Within HSE06 on r2SCAN geometries, a Ga atom (bonded to 4 O; 3.21 Å from the defect) at an O vacancy holding two H (charge +2; as one H on metal and a hydroxyl; the missing O was bonded to 2 In and 1 Ga; nearest metals Ga at 1.7 Å, In at 2.0 Å, In at 2.3 Å, In at 3.6 Å and Zn at 4.6 Å) in InGaZnO4 (amorphous, low density, 4.75 g/cm³) (remark: such values missed their lab check; a learned potential made the glass) is found to have a ⁷¹Ga quadrupolar coupling constant C_Q of 9.7 MHz. A Ga atom (bonded to 5 O; 3.75 Å from the defect) at interstitial H (charge -1; as a hydroxyl; nearest metals Ga at 2.5 Å, Ga at 2.5 Å, Ga at 2.7 Å, Ga at 3.0 Å and Ga at 3.1 Å) in indium gallium oxide (amorphous, 1 In per 5 Ga) was studied in LAK on r2SCAN geometries (remark: such values missed their lab check; a learned potential made the glass; metals trap two of the electrons, and in HSE06 such forms are almost never as stable as charge +1; includes a lasting rearrangement of the glass), where its ⁷¹Ga quadrupolar coupling constant C_Q equals -8.4 MHz. Within HSE06 on r2SCAN geometries, a Ga atom (neighbours O at 1.79, 1.82 and 1.83 Å; H at 1.84 Å; nearest metal In at 3.15 Å; 1.84 Å from the defect) at an O vacancy holding one H (charge +1; as H on metal; the missing O was bonded to 2 Ga and 1 Zn; nearest metals Zn at 1.9 Å, Ga at 1.9 Å, Ga at 1.9 Å, Ga at 3.2 Å and Ga at 3.4 Å) in non-crystalline In–Ga–Zn oxide with [In]:[Ga]:[Zn] = 1:1:4 (remark: such values missed their lab check; a learned potential made the glass) is found to have a ⁷¹Ga quadrupolar coupling constant C_Q of 32.7 MHz and a quadrupolar asymmetry parameter η_Q of 0.62. Within HSE06 on r2SCAN geometries, a Ga atom (bonded to 4 O; 3.68 Å from the defect) at interstitial H (charge -1; as H on metal; nearest metals Ga at 1.6 Å, Ga at 2.4 Å, Zn at 2.4 Å, Ga at 2.8 Å and Zn at 2.9 Å) in non-crystalline In–Ga–Zn oxide with [In]:[Ga]:[Zn] = 1:3:2 (remark: such values missed their lab check; a learned potential made the glass; usually not the lowest form at this charge; includes a lasting rearrangement of the glass) is found to have a ⁷¹Ga quadrupolar coupling constant C_Q of -17.3 MHz. A Ga atom (bonded to 4 O; to 5 O without the defect; 2.52 Å from the defect) at an O vacancy (charge +2; the missing O was bonded to 1 In, 1 Ga and 2 Zn; nearest metals Zn at 2.1 Å, Zn at 2.2 Å, In at 2.4 Å, Ga at 2.5 Å and In at 3.0 Å) in non-crystalline In–Ga–Zn oxide with [In]:[Ga]:[Zn] = 2:1:3 was studied in LAK on r2SCAN geometries (remark: such values missed their lab check; a learned potential made the glass), where its ⁷¹Ga quadrupolar coupling constant C_Q equals -31.2 MHz. A Ga atom (bonded to 5 O at 1.83 to 2.07 Å) in amorphous Ga-Zn oxide (Ga:Zn = 2:1) (defect-free, quenched sample 2) was studied in HSE06 on r2SCAN geometries (remark: such values missed their lab check; a learned potential made the glass), where its ⁷¹Ga quadrupolar coupling constant C_Q equals 9.5 MHz. Within LAK on r2SCAN geometries, a Ga atom (bonded to 4 O at 1.83 to 1.88 Å) in amorphous In-Ga-Zn oxide (In:Ga:Zn = 2:2:1) (defect-free, quenched sample 6) (remark: such values missed their lab check; a learned potential made the glass) is found to have a ⁷¹Ga quadrupolar coupling constant C_Q of -12.7 MHz. A Ga atom (bonded to 4 O; 2.87 Å from the defect) at interstitial H (charge -1; as H on metal; nearest metals Zn at 1.8 Å, In at 1.9 Å, Ga at 2.9 Å, Zn at 3.1 Å and In at 3.1 Å) in non-crystalline In–Ga–Zn oxide with [In]:[Ga]:[Zn] = 3:2:1 was studied in LAK on r2SCAN geometries (remark: such values missed their lab check; a learned potential made the glass; usually not the lowest form at this charge), where its ⁷¹Ga quadrupolar coupling constant C_Q equals 28.6 MHz. A Ga atom (bonded to 4 O; to 5 O without the defect; 2.26 Å from the defect) at an O vacancy holding one H (charge +1; as H on metal; the missing O was bonded to 2 Ga and 2 Zn; nearest metals Ga at 1.8 Å, Ga at 2.3 Å, Zn at 2.3 Å, Zn at 2.5 Å and Zn at 3.2 Å) in non-crystalline In–Ga–Zn oxide with [In]:[Ga]:[Zn] = 1:3:6 was studied in DFT-r2SCAN (remark: such values missed their lab check; a learned potential made the glass), where its ⁷¹Ga quadrupolar coupling constant C_Q equals 10.6 MHz and its quadrupolar asymmetry parameter η_Q equals 0.25. Within DFT-r2SCAN, a Ga atom (neighbours O at 1.82, 1.85, 1.89 and 2.02 Å; nearest metal Ga at 2.80 Å; 2.25 Å from the defect) at an O vacancy (charge +2; the missing O was bonded to 2 Ga and 1 Zn; nearest metals Zn at 2.2 Å, Ga at 2.3 Å, Ga at 2.6 Å, Zn at 3.3 Å and Zn at 3.5 Å) in amorphous In-Ga-Zn oxide (In:Ga:Zn = 1:2:1) (remark: such values missed their lab check; a learned potential made the glass) is found to have a ⁷¹Ga quadrupolar coupling constant C_Q of 51.5 MHz and a quadrupolar asymmetry parameter η_Q of 0.38. A Ga atom (bonded to 4 O; 2.70 Å from the defect) at interstitial H (charge +1; as a hydroxyl; nearest metals In at 2.7 Å, Ga at 2.7 Å, In at 2.8 Å, In at 2.8 Å and Ga at 3.2 Å) in non-crystalline In–Ga–Zn oxide with [In]:[Ga]:[Zn] = 4:2:3 was studied in LAK on r2SCAN geometries (remark: such values missed their lab check; a learned potential made the glass), where its ⁷¹Ga quadrupolar coupling constant C_Q equals 9.7 MHz. Within HSE06 on r2SCAN geometries, a Ga atom (neighbours O at 1.83, 1.84, 1.87 and 1.90 Å; nearest metal Ga at 2.87 Å; 2.75 Å from the defect) at interstitial H (charge +1; as a hydroxyl; nearest metals Ga at 2.5 Å, In at 2.7 Å, Ga at 2.8 Å, In at 3.1 Å and Ga at 3.2 Å) in non-crystalline In–Ga–Zn oxide with [In]:[Ga]:[Zn] = 1:4:1 (remark: such values missed their lab check; a learned potential made the glass) is found to have a ⁷¹Ga quadrupolar coupling constant C_Q of 17.8 MHz and a quadrupolar asymmetry parameter η_Q of 0.20. A Ga atom (bonded to 4 O; 3.69 Å from the defect) at interstitial H (charge +1; as a hydroxyl; nearest metals Ga at 2.4 Å, Zn at 2.4 Å, Ga at 2.6 Å, Ga at 3.1 Å and Ga at 3.2 Å) in gallium zinc oxide (amorphous, 5 Ga per 1 Zn) was studied in DFT-r2SCAN (remark: such values missed their lab check; a learned potential made the glass), where its ⁷¹Ga quadrupolar coupling constant C_Q equals 12.0 MHz and its quadrupolar asymmetry parameter η_Q equals 0.73. Within DFT-r2SCAN, a Ga atom (bonded to 4 O; 3.94 Å from the defect) at an O vacancy (charge 0; the missing O was bonded to 1 In and 2 Ga; nearest metals Ga at 1.5 Å, Ga at 1.6 Å, In at 2.3 Å, In at 3.5 Å and Ga at 3.6 Å) in indium gallium oxide (amorphous, 1 In per 1 Ga) (remark: such values missed their lab check; a learned potential made the glass; includes a lasting rearrangement of the glass; the sign means little, as η is near 1) is found to have a ⁷¹Ga quadrupolar coupling constant C_Q of 6.8 MHz and a quadrupolar asymmetry parameter η_Q of 0.93. A Ga atom (bonded to 4 O; 3.42 Å from the defect) at an O vacancy holding two H (charge +2; as one H on metal and a hydroxyl; the missing O was bonded to 4 In; nearest metals In at 2.0 Å, In at 2.2 Å, In at 2.3 Å, In at 2.5 Å and Ga at 3.5 Å) in non-crystalline In–Ga–Zn oxide with [In]:[Ga]:[Zn] = 3:1:2 was studied in DFT-r2SCAN (remark: such values missed their lab check; a learned potential made the glass; includes a lasting rearrangement of the glass), where its ⁷¹Ga quadrupolar coupling constant C_Q equals 25.9 MHz and its quadrupolar asymmetry parameter η_Q equals 0.52. Within DFT-r2SCAN, a Ga atom (bonded to 4 O; 3.22 Å from the defect) at an O vacancy holding one H (charge -1; as H on metal; the missing O was bonded to 2 Ga and 1 Zn; nearest metals Ga at 1.7 Å, Ga at 1.9 Å, Zn at 2.4 Å, Ga at 2.6 Å and Ga at 3.7 Å) in non-crystalline In–Ga–Zn oxide with [In]:[Ga]:[Zn] = 2:1:1 (remark: such values missed their lab check; a learned potential made the glass; the structure isn't a minimum in HSE06; metals trap two of the electrons, and in HSE06 such forms are almost never as stable as charge +1) is found to have a ⁷¹Ga quadrupolar coupling constant C_Q of -17.5 MHz and a quadrupolar asymmetry parameter η_Q of 0.69.